GeMg2O4Zn (P4/mmm, tetragonal) by HSE03 -> calculated band gap 0.0 eV
hcp Ta (P63/mmc) by revPBE -> density of states within about 0.2 eV of the Fermi level 1.229 states/eV per atom, mean Fermi velocity 5.154 10⁵ m/s